{"formula": "ordered Sc0.6In0.2Ga0.2N", "sg": "Imm2, orthorhombic", "xc": "r²SCAN", "formation energy [eV atom⁻¹]": -1.28}
{"formula": "ordered BaInAs0.5P0.5", "sg": "Pmn2_1, orthorhombic", "xc": "SevenNet-0 (machine-learned potential)", "formation energy [eV atom⁻¹]": -0.82}
{"formula": "Mg6RhAg2", "sg": "P-3m1", "xc": "vdW-DF", "remark": "doubtful: it includes the strain energy of another functional's geometry", "formation energy [eV atom⁻¹]": -0.22}
{"formula": "PbGe2F6", "sg": "C2/m", "xc": "OFR2", "remark": "doubtful: it includes the strain energy of another functional's geometry", "formation energy [eV atom⁻¹]": -2.11}
{"formula": "Ag3PS4", "sg": "Pmn2_1, orthorhombic", "xc": "SCAN+rVV10", "remark": "doubtful: it includes the strain energy of another functional's geometry", "formation energy [eV atom⁻¹]": -0.29}
{"formula": "ordered BaS0.8Te0.2", "sg": "I4/m, tetragonal", "xc": "HSE06", "formation energy [eV atom⁻¹]": -2.21}
{"formula": "Mg6ZnInGa", "sg": "P-62c, hexagonal", "xc": "HSE06", "formation energy [eV atom⁻¹]": -0.10}
{"formula": "AgHg2AlS4", "sg": "Ama2, orthorhombic", "xc": "r2SCAN+D3(BJ)", "remark": "doubtful: it includes the strain energy of another functional's geometry", "formation energy [eV atom⁻¹]": -0.52}